{"compound": "AgCdAs", "space_group": "F4̄3m", "method": "r²SCAN", "total magnetic moment per atom [μB/atom]": 0.00}
{"compound": "Ti5Cu7B8", "space_group": "Pmmm", "method": "GGA-PBE", "total magnetic moment per atom [μB/atom]": 0.00}
{"compound": "RbYbPt8", "space_group": "P6/mmm", "method": "r²SCAN", "total magnetic moment per atom [μB/atom]": 0.00}
{"compound": "EuRuIrAs2", "space_group": "I-4m2", "method": "r²SCAN", "total magnetic moment per atom [μB/atom]": 1.42}
{"compound": "MgMnRhSn", "space_group": "I4̄m2", "method": "r²SCAN", "total magnetic moment per atom [μB/atom]": 1.03}
{"compound": "H2O", "space_group": "P42nm", "method": "r²SCAN+rVV10", "total magnetic moment per atom [μB/atom]": 0.00}
{"compound": "CaCo₂", "space_group": "P6₃/mmc", "method": "GGA-PBE", "total magnetic moment per atom [μB/atom]": 0.85}
{"compound": "Cu6CdO8", "space_group": "Fm-3m", "method": "r²SCAN", "remark": "the magnetic order is undecided", "total magnetic moment per atom [μB/atom]": 0.09}
{"compound": "Th₂Co₁₄Ni₃", "space_group": "R3̄m", "method": "r²SCAN", "total magnetic moment per atom [μB/atom]": 1.23}
{"compound": "ZnAl₄TcS₈", "space_group": "Pmn2₁", "method": "r²SCAN+rVV10", "total magnetic moment per atom [μB/atom]": 0.00}
{"compound": "MnPd₂F₆", "space_group": "Pnnm", "method": "r²SCAN+U", "total magnetic moment per atom [μB/atom]": 0.00}
{"compound": "KAgC₂O₅", "space_group": "C2/c", "method": "r²SCANh", "total magnetic moment per atom [μB/atom]": 0.00}
{"compound": "Cu₂Mn₂OTe₂", "space_group": "I4/mmm", "method": "r²SCAN", "total magnetic moment per atom [μB/atom]": 0.00}
{"compound": "orthorhombic lanthanum orthoferrite", "method": "r²SCAN+rVV10", "total magnetic moment per atom [μB/atom]": 0.00, "experiment": "saturation moment per atom = 0.0088 μB (orthorhombic perovskite, single crystal, in a saturating field, weak ferromagnetic moment of canted antiferromagnet)"}
{"compound": "Ba₄Fe₄O₉F₂", "space_group": "C2", "method": "r²SCAN", "total magnetic moment per atom [μB/atom]": 0.00}
{"compound": "KMgBr3", "space_group": "Pm-3m", "method": "HSE", "total magnetic moment per atom [μB/atom]": 0.00}